Simulation summary

- CdI2-type hafnium(IV) sulfide, Ru interstitial: r2SCAN+rVV10 Bader charge on Ru for defect charge state q = +2 0.70 e, Bader charge on Ru for defect charge state q = +1 0.62 e, Bader charge on Ru for defect charge state q = 0 0.33 e, Bader charge on Ru for defect charge state q = -1 0.18 e, Bader charge on Ru for defect charge state q = -2 0.06 e
- Ti diffusion along the Σ5 (310)[001] symmetric tilt grain boundary in fcc Ir: r²SCAN (remark: this method missed its lab check) diffusion barrier of the Ti_IrV_Ir pair along [001] 1.74 eV, diffusion barrier of the Ti_IrV_Ir pair along [1-30] 2.08 eV, migration energy of the Ti interstitial or interstitialcy along [001] 0.98 eV
- elemental silicon (No. 227), V on Si's site at the 90° Shockley partial, Burgers vector 1/6⟨112⟩, line along ⟨110⟩, glide plane (111), core structure: glide set, with the single-period reconstruction, one defect per 15.4 Å of line: r²SCAN (remark: not checked against measurements) ε(0/-1) − E_VBM,bulk at the core 0.44 eV, ε(0/-1) − E_VBM in the bulk 0.10 eV
- SiH2Cl2 coadsorbed with a pre-existing acetylacetonate adlayer (2.6 acac per nm²) on a Co/Si-terminated CoSi(100) slab, 1.56 nm² cell, acac: acetylacetonate: r2SCAN+rVV10//rev-vdW-DF2 (remark: the same calculation in rev-vdW-DF2 missed its lab check on clean surfaces; it may split as it lands; the slab's lower magnetic state isn't used) E_ads (negative if bound) -0.54 eV
- cubic boron nitride, complex of a Mg dopant on a B site and a missing N atom, in the q = 0 charge state: r²SCAN (remark: such values missed their lab check) N 1s ΔBE (initial state, defective minus perfect crystal, 3-atom average at 2.3 Å from the defect center) -1.72 eV, N 1s ΔBE (initial state, defective minus perfect crystal, 6-atom average at 2.6 Å from the defect center) 0.41 eV, N 1s ΔBE (initial state, defective minus perfect crystal, 2-atom average at 3.0 Å from the defect center) 0.42 eV, initial-state shift in N 1s core-electron binding energy (ΔCEBE) from its perfect-crystal value, for a single atom 3.1 Å from the defect center 0.42 eV
- hydroxylated beta-Ga2O3 (010) surface with 5.8 terminal and 5.8 bridging OH groups per square nanometre, reaction O-H* + In(NMe2)3 → O-In(NMe2)2* + HNMe2 (first ligand exchange), slab model with a 1.37 nm² lateral cell: transition-state theory on ωB97M-V//r2SCAN+rVV10 (remark: r2SCAN+rVV10 missed its lab check on barriers; a barrierless path may exist; a more strongly bound state lies off this path) log10 of the rate constant in s⁻¹ from the adsorbed state at 100 °C 9.1, log10 of the rate constant in s⁻¹ from the adsorbed state at 200 °C 10.0, log10 of the rate constant in s⁻¹ from the adsorbed state at 300 °C 10.6, log10 of the rate constant in s⁻¹ from the adsorbed state at 400 °C 11.0
- single Cr atom on suspended 1H-MoS2 monolayer with a nearest opposite-face pair of S vacancies at 4% biaxial tension, as adsorbed: r2SCAN+rVV10 net Bader charge of Cr 0.70 e, atomic moment of chromium by Hirshfeld analysis 4.15 Bohr magnetons, net spin moment 4 Bohr magnetons, minimum Cr–Mo distance 2.69 Å
- Pt(111)/a-ZrO2/Pt(111), model's 50 O atoms bonded to three Zr in the amorphous ZrO2 in a stack: PBEsol on r2SCAN geometries (remark: atoms' shifts narrowly missed their lab check; one small model of the interface; the shift's zero is unsure by a few tenths of an eV) average initial-state O 1s core-level shift relative to the mean line in amorphous ZrO2 3 to 5.5 Å from the metal -0.14 eV, O 1s ΔBE (initial state, min) vs. the a-ZrO2 average at 3–5.5 Å from the metal -0.66 eV, highest oxygen 1s core-level binding-energy shift (initial state) from the average over the amorphous ZrO2 region 3 to 5.5 Å from the metal 0.38 eV